First-principles data

Pt3Pd3S11Cl (C2/m), middle pair by r2SCAN+D3(BJ) => pair interaction energy E$_{int}$ (negative values indicate attraction) 0.396 eV
SnTiSrBaO$_6$ (F$\bar{4}$3m, No. 216) by mBJ (remark: doubtful) => harmonic average of the effective mass of holes over crystal directions 1.319 m_0
pyrite-type GeN2 (Pa-3), As substituting for N, 1 in 16 by r2SCAN+D3(BJ) (remark: doubtful: it includes the strain energy of another functional's geometry) => energy of substitution 4.59 eV
CuIrRu (P4/nmm, No. 129), (001) surface, thickness t = 10.8 Å by r2SCAN+D3(BJ)-ATM => DOS near E$_F$ (about ±0.2 eV) 0.992 states/eV per atom
NiSrGe$_2$ (P2/m, No. 10), neutral vacancy on the germanium sublattice (site 3 of 3), 32-atom host supercell, chemical potentials taken from the elemental phases by r²SCAN => defect formation enthalpy ΔH$_f$ 1.81 eV
Sn$_2$Au$_3$Pd$_4$ (C2/m, No. 12), (100) surface, thickness t = 8.4 Å by optPBE-vdW (remark: doubtful: it includes the strain energy of another functional's geometry) => specific surface energy 1.11 J/m2
GaZnCuY$_3$Mg$_3$ (P3, No. 143), neutral gallium-on-yttrium antisite, 27-atom supercell by r²SCAN => mean outward displacement of first-shell atoms from the defect site -0.022 Å, maximum atomic displacement in the host lattice 0.170 Å
GaPtSr (P$\bar{6}$m2, No. 187), (11$\bar{2}$0) surface, thickness t = 10.8 Å by r²SCAN => electron work function 3.29 eV
beta-Y$_2$Si$_2$O$_7$ by GW (G₀W₀@HSE06) => theoretical widest band gap in the vicinity of the Fermi level 7.508 eV, theoretical E$_{LUMO}$ − E$_{HOMO}$ 7.508 eV
Cd$_4$OF$_6$ (P4$_2$/nmc, No. 137) by HSE12s => theoretical widest band gap in the vicinity of the Fermi level 4.092 eV, theoretical E$_{LUMO}$ − E$_{HOMO}$ 4.092 eV
ordered MgS$_{0.8}$Se$_{0.2}$ (I4/mmm, No. 139), (100) surface, thickness t = 3.7 Å by HSE06 => specific surface energy 0.64 J/m2
NiCo (R$\bar{3}$m, No. 166), substitutional copper impurity at the cobalt site, 5.56% Cu doping by r²SCAN => a-axis lattice constant 2.464 Å, c lattice constant 24.25 Å, average distance from the dopant site to its 12 nearest neighbors 2.484 Å, ΔV/V (per-atom volumes) 0.128 %
ordered In$_{0.25}$Ga$_{0.75}$As$_{0.75}$Sb$_{0.25}$ (R3m, No. 160), neutral vacancy on the antimony sublattice, 32-atom supercell by BEEF-vdW => DOS near E$_F$ (about ±0.4 eV) 0.141 states/eV per atom
Cu$_4$Ag$_3$InCo$_2$ (Amm2, No. 38) by TM (remark: doubtful: it includes the strain energy of another functional's geometry) => formation energy per atom 0.12 eV per atom
HfSi$_2$ (C2/c, No. 15), substitutional silver impurity at the hafnium site, 1 of 10 replaced by PBEsol => DOS near E$_F$ (about ±0.4 eV) 0.236 states/eV per atom
ordered Cd$_{0.5}$Hg$_{0.5}$S$_{0.5}$Se$_{0.5}$ (P3m1, No. 156), substitutional iodine impurity at the sulfur site (next to 4 Cd), 1 of 9 replaced by r²SCAN => a-axis lattice constant 4.319 Å, c lattice constant 21.04 Å, average distance from the dopant site to its 4 nearest neighbors 3.063 Å, ΔV/V (per-atom volumes) 3.232 %
CeSI (Pbca, No. 61) by optPBE-vdW => maximum site-projected spin moment 0.963 μB
CaRh2P2 (I4/mmm), As substituting for P, 25% As by HSEsol => DOS near E$_F$ (about ±0.4 eV) 0.405 states/eV per atom
Al$_3$NiCoRh (P3m1, No. 156), (11$\bar{2}$0) surface, thickness t = 4.1 Å by optB88-vdW => magnetization M 0.00 μB per atom
HfSn2PtSe8, Sb substituting for Sn (site 2 of 2) in a sheet, 1 in 6 by HSE06 => theoretical widest band gap in the vicinity of the Fermi level 0.751 eV, theoretical E$_{LUMO}$ − E$_{HOMO}$ 0.000 eV
RhNiCu2 (C2/m), (010) surface, 7.7 Å film by HSE06 => theoretical band gap E$_g$ 0.00 eV
Sn$_2$Ir$_2$Ca (P4/nmm, No. 129), (110) surface, thickness t = 6.5 Å by HSE06 (remark: doubtful: it includes the strain energy of another functional's geometry) => specific surface energy 1.17 J/m2
Pt$_3$CoSe$_8$ (R$\bar{3}$m, No. 166), sheet, 1-layer slab by PET-OMat-S (machine-learned potential) (remark: doubtful: it includes the strain energy of another functional's geometry) => formation energy per atom -0.34 eV per atom
SO$_3$ (P2$_1$/c, No. 14), substitutional bromine impurity at the oxygen site (site 1 of 3), 1 of 24 replaced by SevenNet-l3i5+D3(BJ) (machine-learned potential) => energy of substitution 1.89 eV
ZnMoNbTi (P4mm, No. 99), (110) surface, thickness t = 4.6 Å by LDA => DOS near E$_F$ (about ±0.2 eV) 1.095 states/eV per atom
Ba3SiO5 (I4/mcm), Ti substituting for Ba (8-fold site), 1 in 12 by r²SCAN => energy of substitution 2.63 eV
Zr4AuGa (P4/mcc), neutral Au interstitial, 24-atom cell by r²SCAN => DOS near E$_F$ (about ±0.4 eV) 0.957 states/eV per atom
LaBaF$_5$ (C2/c, No. 15), neutral lanthanum-on-barium antisite, 28-atom supercell by PBEsol => theoretical widest band gap in the vicinity of the Fermi level 6.397 eV, theoretical E$_{LUMO}$ − E$_{HOMO}$ 0.322 eV
CdPb$_2$SSe$_2$ (I4mm, No. 107), neutral sulfur-on-cadmium antisite, 30-atom supercell by r²SCAN => mean outward displacement of first-shell atoms from the defect site 0.217 Å, maximum atomic displacement in the host lattice 0.340 Å
NbMo3S7Se (Cm) by GFN1-xTB (tight binding) => DOS near E$_F$ (about ±0.4 eV) 0.403 states/eV per atom
GaCu$_2$Ca$_2$ (Immm, No. 71), (100) surface, thickness t = 8.5 Å by r2SCAN+D3(BJ)-ATM (remark: doubtful) => DOS near E$_F$ (about ±0.2 eV) 0.439 states/eV per atom
Hf3Zn3N (Fd-3m), Co substituting for Zn (12-fold site), 1 in 12 by r²SCAN => DOS near E$_F$ (about ±0.4 eV) 0.535 states/eV per atom